Calculations on ScNbC2 (space group R-3m, no. 166) with DFT (r2SCAN) yield a formation enthalpy of -0.75 eV per atom.
With r2SCANh, we obtain for Ca2CdN2 (space group I4/mmm) a formation enthalpy of -0.65 eV per atom.
Calculations on Ni3TeSe (space group P21/m, no. 11) with r2SCAN+rVV10 yield a formation enthalpy of -0.17 eV per atom.
With r2SCAN+rVV10, we obtain for CsDyCdTe3 (space group Cmcm, no. 63) a formation enthalpy of -1.30 eV per atom.
Calculations on Ti2GaC MAX phase (space group P63/mmc) with DFT (r2SCAN) yield a formation enthalpy of -0.85 eV per atom.
Calculations on wurtz-stannite AgCd2GaS4 with HSE06+D3 yield a formation enthalpy of -0.69 eV per atom.
With DFT (r2SCAN), we obtain for Cr3MnGa2 (space group P4mm, no. 99) a formation enthalpy of -0.09 eV per atom.
With DFT (r2SCAN), we obtain for Ti5InAl4 (space group P4/mmm, no. 123) a formation enthalpy of -0.40 eV per atom.
Calculations on Cu20O8(AsO4)7(SeO4) (space group P1, no. 1) with r2SCAN+U yield a formation enthalpy of -1.03 eV per atom.
Calculations on SrCaMgP2 (space group Cmc21, no. 36) with r2SCAN+rVV10 yield a formation enthalpy of -1.27 eV per atom.
With DFT (r2SCAN), we obtain for CoIr (space group Pmma) a formation enthalpy of 0.04 eV per atom.
With HSE06+D3, we obtain for ZrSe3 (space group P21/m) a formation enthalpy of -1.26 eV per atom.